Computed values

the gas-phase reaction W(OH)3Cl2 + H2O → W(OH)4Cl + HCl was studied in transition-state theory with Eckart tunneling on PBE0-D3(BJ)//ωB97X-D3(BJ) (remark: the same calculation in ωB97M-V missed its lab check on rates; a structure keeps a stray imaginary mode; strong spin-orbit coupling is left out), where its log10(k∞/cm³ molecule⁻¹ s⁻¹) at 100 °C equals -15.6, its log10(k∞/cm³ molecule⁻¹ s⁻¹) at 200 °C equals -15.1, its log10(k∞/cm³ molecule⁻¹ s⁻¹) at 300 °C equals -14.8 and its log10(k∞/cm³ molecule⁻¹ s⁻¹) at 400 °C equals -14.5.

the vapor-phase reaction CpRu(CO)2Et + TiCl4 ⟶ CpRu(CO)2Cl + Ti(C2H5)Cl3 was studied in transition-state theory with Eckart tunneling on PW6B95-D3(BJ)//ωB97X-D3(BJ) (remark: not checked against measurements), where its log10(k∞/cm³ molecule⁻¹ s⁻¹) at 100 °C equals -32.1, its log10(k∞/cm³ molecule⁻¹ s⁻¹) at 200 °C equals -28.5, its log10(k∞/cm³ molecule⁻¹ s⁻¹) at 300 °C equals -26.2 and its log10(k∞/cm³ molecule⁻¹ s⁻¹) at 400 °C equals -24.6.